Calculated properties

Sr3Sc4O9 [R3, No. 146]
functional: HLE16
remark: doubtful
hole effective mass mh* harmonically averaged over directions: 3.033 mₑ

rhombohedral potassium niobate [R3m, No. 160]
functional: WC
remark: doubtful
hole effective mass mh* harmonically averaged over directions: 1.440 mₑ

Bi2S3 (bismuth sulfide) [Pccn, No. 56], +2.4% (001) biaxial strain, out-of-plane dimension fixed
functional: r2SCAN
remark: doubtful
hole effective mass mh* harmonically averaged over directions: 1.020 mₑ

SrMg2Sb2O8 [P-3]
functional: AM05
remark: doubtful
hole effective mass mh* harmonically averaged over directions: 7.023 mₑ

CaNaAuGeS4 [C2, No. 5], -4.5% (010) biaxial strain, out-of-plane dimension fixed
functional: GLLB-SC
hole effective mass mh* harmonically averaged over directions: 0.936 mₑ

YInPb2O7 [Imma, No. 74]
functional: r2SCAN
hole effective mass mh* harmonically averaged over directions: 0.972 mₑ

BaAgAlF6 [P312, No. 149], at 3 GPa
functional: PBEsol
remark: doubtful
hole effective mass mh* harmonically averaged over directions: 7.211 mₑ

InAl4P4Sb [R3m, No. 160], (0001) biaxial strain, ε = +3%
functional: PBEsol
hole effective mass mh* harmonically averaged over directions: 0.270 mₑ
E_strained − E_unstrained: 18.97 meV/atom
mean in-plane normal stress in the tension-positive convention: 4.239 GPa

HgCoC4N4Se4 [I-4], -0.8% biaxial strain in the (001) plane
functional: r2SCAN
remark: doubtful: it relaxed to a cell whose proportions differ from the given one's by over 8%
hole effective mass mh* harmonically averaged over directions: 2.219 mₑ
highest spin magnetic moment among all atomic sites: 2.477 Bohr magnetons
E_strained − E_unstrained: 0.153 meV/atom
mean in-plane normal stress in the tension-positive convention: -0.141 GPa

MgSc2SiN4 [I-42m]
functional: PBEsol
hole effective mass mh* harmonically averaged over directions: 2.752 mₑ
isotropic shear modulus μ (Hill approximation): 53.35 GPa
VRH-averaged elastic modulus E: 143.7 GPa
elastic tensor component C11: 207.3 GPa
elastic tensor component C12: 125.1 GPa

Ge2TeS3 [C2], -0.5% uniaxial strain along [010]
functional: TASK
hole effective mass mh* harmonically averaged over directions: 1.443 mₑ

NaSnBr3 (sodium tin bromide) [P1, No. 1]
functional: rev-vdW-DF2
hole effective mass mh* harmonically averaged over directions: 2.344 mₑ
total energy with respect to the Cmc21-ordered phase: -3.641 meV/atom